Calculated properties

1. YHfTaO6 (P-31c): rSCAN effective mass of electrons 1.17 m₀